Calculated properties

formula & space group & system & functional & remark & computed band gap E$_g$ [eV] \\
\hline
AmO2 & Fm-3m & +0.75% biaxial strain in the (001) plane & r2SCAN & doubtful & 0.00 \\
La$_4$FeCuCo$_2$Ge$_8$ & Cm, #8 & at p = 5 GPa & vdW-DF2 & - & 0.00 \\